Calculated properties

compound; case; functional; remark; ¹⁷O quadrupole coupling constant (C_Q) [MHz]; EFG tensor asymmetry
a-InGaZnO4 model prepared by cooling at 270 K/ps; "O atom (bonded to 1 In, 1 Ga and 1 Zn; 3.26 Å from the defect) at interstitial H (charge -1; as H on metal; nearest metals Zn at 1.7 Å, In at 1.8 Å, Ga at 3.0 Å, Zn at 3.0 Å and Ga at 3.5 Å)"; r2SCAN meta-GGA; "such values missed their lab check; a learned potential made the glass; usually not the lowest form at this charge"; 5.60; 0.55